Computed values

formula & space group & system & method & ²⁷Al quadrupolar coupling constant [MHz] & spin-up minus spin-down electron count in the atom's Voronoi cell [electrons] \\
\hline
alpha-Al2O3 & R-3c & C on Al's site next to Y on Al's site, charge +2, spin 1/2, about C1 symmetry, nucleus: Al with 6 O at 1.82 to 2.00 Å, 1.82 Å from the atom with the most spin & PBEsol on HSE06 geometries & -5.02 & -0.002 \\